Calculated properties

| Crystal | Symmetry | Theory | Net magnetic moment [μB/atom] |
|---|---|---|---|
| Pt3Ge2 | Cmcm | r2SCAN | 0.00 |
| HgAg5 | Cmmm | r²SCAN+rVV10 | 0.00 |
| Os2TaTi | Fm-3m | r²SCAN+rVV10 | 0.00 |
| YAg2 | I4/mmm | r2SCAN | 0.00 |
| Ni8SrBa7F32 | P1 | r²SCAN+U | 0.00 |
| RhLaTeO6 | P-31c | HSE06 | 0.00 |
| Ag3SF | R3 | r2SCAN | 0.00 |
| ordered In0.125Ga0.875As | F-43m | r2SCAN | 0.00 |